Calculated properties

With HSE06, we obtain for HfRuGa5 (P4/mmm) a density of states within about 0.4 eV of the Fermi energy of 0.284 states/eV per atom. Calculations on a Li-on-Sn substitution in A15 Ta3Sn (1 of 8 replaced) with PBEsol yield a density of states within about 0.4 eV of the Fermi energy of 1.071 states/eV per atom.